Formula	Symmetry	System	Method	Remark	Result
ZrTi2VN4	R-3m	-	DFT-PBEsol	-	formation energy per atom -1.69 eV per atom
La2Pd6Zn	P-3m1	-	DFT-r2SCAN	-	N(E) within ~0.4 eV of EF 0.237 states/eV per atom
TaMn	Pm3̄m, #221	(110) surface, 6.4-Å-thick slab	r²SCAN+rVV10	-	work function 4.81 eV
Cd4Zn2S5Te	P3m1	neutral Zn vacancy (next to 4 S), 36-atom cell	DFT-r2SCAN	-	average outward displacement of the defect's nearest neighbors 0.225 Å; maximum host-atom displacement 0.394 Å
V₂Ti₂O₇	P1̄, #2	-	DFT-r2SCAN	-	largest on-site spin moment 1.514 Bohr magnetons
infinite-layer SrCuO₂	P4/mmm, #123	Gd_Sr, 1 out of 8	DFT-r2SCAN	doubtful	energy of substitution -2.51 eV
Zn₂CrAl₃O₈	R3̄m, #166	neutral Zn_Al, 28-atom cell, chemical potentials of the pure elements	DFT-r2SCAN	doubtful	formation energy 5.44 eV
HfZr₂Zn₃	P4/mmm, #123	(110) surface, 9.3-Å-thick slab	DFT-PBEsol	-	calculated VBM–CBM gap 0.00 eV
strontium zirconium selenide	Pnma, #62	-	sX-LDA	-	calculated VBM–CBM gap 0.56 eV
Sc₃Te₄	C2/m, #12	(110) surface, 3.9-Å-thick slab	DFT-r2SCAN	-	average nearest-neighbor distance 2.806 Å; separation of the film's two opposite outermost atomic planes 2.826 Å; smallest interatomic separation 2.794 Å
HfTa₄Nb₅	P4/mmm, #123	-	PET-OMAD-S (machine-learned potential)	-	formation energy per atom 0.02 eV per atom
Zr₂V₃Ir	R3̄m, #166	-	DFT-r2SCAN	-	calculated VBM–CBM gap 0.00 eV